Task: estimate the r2SCAN+rVV10 result for tetragonal Tl3ZnCl5 (space group I4/mcm, tetragonal).
Answer: energy above hull 0.0 meV/atom, cohesive energy 3.02 eV/atom, density 5.81 g/cm³ and formation energy with spin-orbit coupling -1.256 eV/atom